HSE06 gives Ag₂Se₂Sr (space group P3̄m1) a formation energy of -1.03 eV per atom. HSE06 predicts that MoO₆Sr₃ (space group C2/m) has a calculated smallest direct gap of 3.855 eV. HSE06 gives Be₂SSe (space group Cmmm) a calculated band gap of 3.96 eV. BEEF-vdW gives AlAuLa₄ (space group P4/mmm) a volume of 30.6 Å³ per atom.